Within DFT-r2SCAN, a neutral vacancy on the manganese sublattice (V_Mn) in TaMnIr2 [P4/mmm] (supercell size: 32 atoms) (remark: doubtful: it relaxed to a cell whose proportions differ from the given one's by over 8%) is found to have a density of states within about 0.4 eV of the Fermi level of 0.556 states/eV per atom, a spin polarisation near the Fermi level of -21.08 %, a net spin moment of the cell of 26.1 μB and a largest spin moment on one atom of 3.845 μB. WMo8 [I4/mmm] was studied in DFT-PBEsol, where its density of states within about 0.4 eV of the Fermi level equals 0.632 states/eV per atom. Within DFT-r2SCAN, zinc incorporated on the gallium sublattice (Zn_Ga) (site 1 of 3) in Ca3Ga5 [P21/m] (1-in-20 replacement) is found to have a density of states within about 0.4 eV of the Fermi level of 0.283 states/eV per atom. Within DFT-PBEsol, Sr6N2OF3 [C2/m] is found to have a density of states within about 0.4 eV of the Fermi level of 0.250 states/eV per atom, a shear modulus (Hill average) of 34.33 GPa, a Young's modulus (Hill average) of 83.90 GPa, a Poisson's ratio (Hill average) of 0.222, a longitudinal speed of sound in a polycrystal of 4.487 km/s and a transverse speed of sound in a polycrystal of 2.682 km/s. Within DFT-r2SCAN, Zr3CoRuSn3 [P-62c] is found to have a density of states within about 0.4 eV of the Fermi level of 0.541 states/eV per atom and an energy of mixing from Zr3Co2Sn3 and Zr3Ru2Sn3 in the P-62m structure of 7.243 meV/atom. Zr3PtN [Cmcm] was studied in DFT-r2SCAN, where its density of states within about 0.4 eV of the Fermi level equals 0.531 states/eV per atom. Hf3Ti4N7 [I4mm] was studied in DFT-HSE06, where its density of states within about 0.4 eV of the Fermi level equals 0.316 states/eV per atom. Within SCAN, manganese incorporated on the chromium sublattice (Mn_Cr) in WCr4Al [F-43m] (1-in-16 replacement) is found to have a density of states within about 0.4 eV of the Fermi level of 0.668 states/eV per atom. Lutetium incorporated on the scandium sublattice (Lu_Sc) in ScHCl [R-3m] (1-in-8 replacement) was studied in rVV10, where its density of states within about 0.4 eV of the Fermi level equals 0.273 states/eV per atom. Within DFT-PBEsol, Ag2CuAl9 [P-3] is found to have a density of states within about 0.4 eV of the Fermi level of 0.366 states/eV per atom. A neutral vacancy on the nickel sublattice (V_Ni) in NiCuAl4 [P-3m1] (supercell size: 24 atoms) was studied in r2SCAN-L, where its density of states within about 0.4 eV of the Fermi level equals 0.383 states/eV per atom. Molybdenum incorporated on the gold sublattice (Mo_Au) in delta-AuSn (1-in-16 replacement) was studied in DFT-PBEsol, where its density of states within about 0.4 eV of the Fermi level equals 0.445 states/eV per atom.